First-principles data

amorphous InGaZnO4, In atom (bonded to 5 O; 3.47 Å from the defect) at an O vacancy (charge 0; the missing O was bonded to 2 Ga and 1 Zn; nearest metals Ga at 1.1 Å, Zn at 2.1 Å, Ga at 2.8 Å, Ga at 3.0 Å and Ga at 3.2 Å)
functional: DFT (r2SCAN)
remark: not checked against measurements; a learned potential made the glass; with the core hole its sign may differ
initial-state In 1s binding energy relative to the average for indium in the defect-free film: -0.03 eV
initial-state ΔBE(In 1s) vs. the same atom without the defect: -0.19 eV

amorphous In-Ga-Zn oxide (In:Ga:Zn = 4:1:1), In atom (bonded to 5 O and 1 H; to 6 O without the defect; 2.00 Å from the defect) at an O vacancy holding two H (charge 0; as two H on metals; the missing O was bonded to 3 In and 1 Zn; nearest metals In at 2.1 Å, In at 2.1 Å, In at 2.1 Å, In at 3.3 Å and In at 3.8 Å)
functional: DFT (r2SCAN)
remark: not checked against measurements; a learned potential made the glass; includes a lasting rearrangement of the glass; with the core hole its sign may differ
initial-state In 1s binding energy relative to the average for indium in the defect-free film: 0.26 eV
initial-state ΔBE(In 1s) vs. the same atom without the defect: 0.12 eV

a-InGaZnO (In:Ga:Zn = 10:1:1), In atom (bonded to 5 O; 2.83 Å from the defect) at an O vacancy holding one H (charge -1; as H on metal; the missing O was bonded to 2 In and 1 Ga; nearest metals Ga at 2.0 Å, In at 2.7 Å, In at 3.0 Å, In at 3.1 Å and In at 3.4 Å)
functional: DFT (r2SCAN)
remark: not checked against measurements; a learned potential made the glass; it may ionize in a larger cell; metals trap two of the electrons, and in HSE06 such forms are almost never as stable as charge +1; includes a lasting rearrangement of the glass; without the cell's charged background, about 0.2 eV higher per unit of positive charge; with the core hole its sign may differ
initial-state In 1s binding energy relative to the average for indium in the defect-free film: 0.50 eV
initial-state ΔBE(In 1s) vs. the same atom without the defect: 0.40 eV

amorphous InZnO_x (In/Zn = 2/1), In atom (bonded to 6 O; 3.77 Å from the defect) at interstitial H (charge -1; as H on metal; nearest metals In at 1.8 Å, In at 2.1 Å, In at 2.7 Å, Zn at 3.1 Å and Zn at 3.4 Å)
functional: DFT (r2SCAN)
remark: not checked against measurements; a learned potential made the glass; usually not the lowest form at this charge; without the cell's charged background, about 0.2 eV higher per unit of positive charge; with the core hole its sign may differ
initial-state In 1s binding energy relative to the average for indium in the defect-free film: 0.53 eV
initial-state ΔBE(In 1s) vs. the same atom without the defect: 0.08 eV